DFT results

| Compound | Space group | Theory | Result |
|---|---|---|---|
| Sc3Y2Sb2 | C2/m, No. 12 | r²SCAN+rVV10 | 44 component of the elastic stiffness tensor in Voigt notation 55.1 GPa; 55 component of the elastic stiffness tensor in Voigt notation 34.1 GPa; 66 component of the elastic stiffness tensor in Voigt notation 63.4 GPa; 15 component of the elastic stiffness tensor in Voigt notation 5.8 GPa; 25 component of the elastic stiffness tensor in Voigt notation 3.9 GPa; 35 component of the elastic stiffness tensor in Voigt notation 9.6 GPa |
| Be2SrK2F8 | R-3m, No. 166 | r2SCAN | effective hole mass parallel to the ab plane 17 m0; c-axis hole mass m_h,c 14 m0 |
| MoLaO4Br | Pc, No. 7 | r2SCAN | enthalpy of formation -2.69 eV atom⁻¹ |
| Pd6ZrSb | P4/mmm, No. 123 | r2SCAN | unscreened Drude plasma frequency ħω_p 3.39 eV; minimum unscreened plasma energy over polarizations 2.96 eV; solar absorptance of an opaque sample 43 %; T_vis of a 10 nm film 14 %; spectral width of the hyperbolic regime 0.00 eV; mean interband ε″ (800–2500 nm) 30 |